[PET-OMat-S+D3(BJ) (machine-learned potential)] In2Sb2Te5Se, sheet: E_form = -0.1 eV/atom
[LDA] AlTaO4 (C2/m) (remark: doubtful: it includes the strain energy of another functional's geometry): E_form = -3.4 eV/atom